DFT results

orthorhombic PdNi6AgIn4 (space group Pmm2), biaxial ε∥ = +0.75%, (001) plane | PBEsol | theoretical band gap 0.00 eV
rhombohedral NiCoO2 (space group R-3m) | r2SCAN | mean Fermi velocity 3.604 10⁵ m/s
hexagonal TaWCo6 (space group P-6m2), biaxial ε∥ = -3.6%, (11-20) plane | EAM (force field) | energy relative to the unstrained cell 1.401 meV/atom | mean in-plane stress, positive in tension -3.347 GPa
tetragonal ordered Sc0.5In0.5N (space group P4/mmm), +1% axial strain in the [001] direction | PBE (remark: without LO-TO splitting) | highest zone-center phonon frequency 483 cm⁻¹
ZnGeN2 (space group R3m) | PBEsol | shear modulus (Hill average) 79.30 GPa | Young's modulus (Hill average) 204.6 GPa | elastic constant C11 288.4 GPa | elastic constant C12 116.4 GPa | elastic constant C13 83.69 GPa | elastic constant C33 318.0 GPa
trigonal indium oxide (space group P3121), biaxial ε∥ = +0.5%, (11-20) plane | r2SCAN+rVV10 | mean electron effective mass 0.14 electron masses [experiment: unstrained In2O3 (cubic, Ia-3): electron mass = 0.3 m_e]
orthorhombic In5AlAs6 (space group Immm) | TPSS (remark: doubtful: it includes the strain energy of another functional's geometry) | formation energy 0.08 eV per atom
cubic AuMnSi (space group F-43m) | r2SCAN | lowest optical phonon at the zone centre (negative if imaginary) 197.5 cm⁻¹
cubic K6NBr3 (space group Fm-3m) | PBE+D3 (remark: doubtful: it includes the strain energy of another functional's geometry) | formation energy -0.93 eV per atom
hexagonal LaHg2 (space group P6/mmm), biaxial ε∥ = -2%, (0001) plane | PBEsol | lowest optical phonon at the zone centre (negative if imaginary) 46.96 cm⁻¹
In2NP (space group P3m1) | SevenNet-l3i5 (machine-learned potential) | formation energy 0.06 eV per atom
tetragonal ScTiCu2 (space group P4/mmm), biaxial ε∥ = -1.2%, (001) plane | PBEsol | density of states within about 0.2 eV of the Fermi level 1.103 states/eV per atom | mean Fermi velocity 2.391 10⁵ m/s | spin polarisation near the Fermi level 19.42 % | largest spin moment on one atom 0.358 μB | energy relative to the unstrained cell 2.168 meV/atom | mean in-plane stress, positive in tension -1.809 GPa